r2SCAN run on In2AgNaTe4 (I-42m, #121) finished: formation energy = -0.53 eV/atom
BLYP run on IrBaSbO6 (P312, #149) finished: computed band gap = 0.00 eV
PBEsol+DMFT run on Ni4Pt4Co (I4/mmm, #139), (100) surface, 4.0 Å thick film finished: largest lasting moment of a d shell in the paramagnet = 1.950 μB, largest instantaneous moment of a d shell = 2.099 μB
r²SCAN+rVV10 run on Ag9Cu9Al16In2 (Cm), middle pair finished: density of states within about 0.4 eV of the Fermi level = 0.283 states/eV per atom